DFT results

CsRhGe (space group P4/nmm, no. 129) | r2SCAN+rVV10 | heat of formation -0.44 eV atom⁻¹
Ra<sub>2</sub>PdZrO<sub>6</sub> (space group Fm-3m, no. 225) | r2SCAN meta-GGA | heat of formation -2.52 eV atom⁻¹